Simulation summary

Compound	System	Functional	Mean distance from P to 4 C neighbours (for the defect's P) [Å]	Mean distance from Be to 3 C neighbours (for the defect's Be) [Å]
4H-silicon carbide	complex formed by Be at the Si position and P at the Si position, 4H host, C1-symmetric defect of net charge 0	HSE06 at r2SCAN's lattice	1.817	1.832